DFT results

Within RPBE, a Si dangling bond with two C back-bonds and one N back-bond near the nitridated SiO<sub>2</sub>/4H-SiC(11-20) interface (0.6 Å into the 4H-SiC from interface 1, total charge 0, reaction: Si-H + H′2 → Si-H′ + HH′) (remark: one path at one site in one model; an end point may not be fully relaxed; the same calculation in HSE06 missed its lab check) is found to have a forward barrier of 1.95 eV, a reverse barrier of 1.65 eV and a reaction energy (final less initial state) of 0.30 eV. Within rev-vdW-DF2//r2SCAN+rVV10, the etch step SF6(g) → 2 F (each on 1 Zr) + SF4 (on 1 Zr), where the SF4 is held only through its F, with no bond from its S to the surface (SF6 breaking its S-F bond) on clean (100) surface of ZrN (surface area of 1.36 nm² per cell) (remark: not checked against measurements; its electronic state is in doubt) is found to have a reaction energy (from the separated reactants to the product) of -7.02 eV.